Computed values

## first-order saddle point on the gas-phase protolysis pathway from Pt(CH3)2(CO)2 + HBr to Pt(CH3)Br(CO)2 + CH4, singlet path
ωB97X-D3(BJ) results
length of the forming H–C bond: 1.38 Å
MBO of the forming H–C bond: 0.36

## product complex of the gas-phase protolysis MoHCp(CO)3 + CH3OH → MoH(CH3O)(CO)3 + CpH, singlet
ωB97X-D3(BJ) results
hydrogen–carbon distance for the bond that the reaction forms: 1.10 Å
H–C Mayer BO (bond made in the reaction): 0.93